Calculated properties

GGA-PBEsol run on cadmium tin arsenide (CdSnAs2) [Aem2, orthorhombic] finished: average volume per atom = 28.2 Å3/atom